Computed values

Task: estimate the r2SCAN + T-matrix and Boltzmann transport result for Pb on C's site in 4H-SiC (P63mc) (4H polytype, hexagonal (h) C site, neutral, 1e20 defects/cm³, 300 K, relaxation-time approximation) (remark: this method missed its lab check).
Answer: upper cutoff frequency for 50% of the cumulative phonon thermal conductivity 5.8 THz and Λph at 50% cumulative κph 100 nm

Q: What does ωB97M-V//ωB97X-D3(BJ) give for the gas-phase dissociation TaF5(PMe3)⁺ (in loosely held pieces) → TaF4(PMe3) + F⁺ (remark: not checked against measurements)?
A: The D(0 K) is 14.89 eV.